Relaxed structures from a DFT study of the aqueous cleavage of the Ga-As bond of GaCl2(H2O)-AsH2 (a cluster model of GaAs) by HCl; 3 further explicit waters, its parts already together

They can include metastable forms and fragments. Learned potentials proposed many of the starting structures.

An intermediate (1 As, 3 Cl, 1 Ga, 11 H and 4 O atoms, singlet), relaxed in B3LYP-D4 in a continuum of water:
20
pbc="F F F"
O -0.356 -0.186 1.37
Ga -0.581 1.506 0.252
Cl 0.822 2.6 1.625
Cl 0.243 0.543 -1.608
As -0.917 3.812 -1.149
Cl -2.798 1.454 0.616
O 2.094 -1.225 1.38
O -1.403 -2.407 0.342
O 1.177 -3.178 -0.383
H 0.596 -0.494 1.426
H 1.394 -3.003 -1.313
H -1.823 3.792 -2.356
H -1.498 5.006 -0.43
H 1.896 -1.941 0.732
H 2.747 -0.659 0.94
H 0.296 4.466 -1.764
H -0.55 -2.768 0.006
H -1.94 -2.247 -0.45
H 1.449 -4.098 -0.231
H -0.846 -0.975 0.994

An intermediate (1 As, 3 Cl, 1 Ga, 11 H and 4 O atoms, singlet), relaxed in B3LYP-D4 in a continuum of water:
20
pbc="F F F"
O -0.604 1.95 -0.361
Ga 0.967 0.677 -0.087
Cl 2.11 1.426 -1.948
Cl 1.892 2.083 1.499
As 2.603 -1.282 0.301
Cl -2.244 -2.128 0.254
O -3 0.906 -0.189
O -0.166 -0.562 -1.351
O -0.189 -0.196 1.478
H -1.53 1.544 -0.299
H -0.586 2.695 0.263
H 4.054 -0.91 0.42
H 2.414 -2.139 1.522
H -0.669 0.466 2.004
H -3.497 1.017 -1.015
H -2.897 -0.068 -0.079
H 0.388 -1.132 -1.911
H -0.832 -1.164 -0.917
H 2.658 -2.322 -0.784
H -0.872 -0.863 1.2
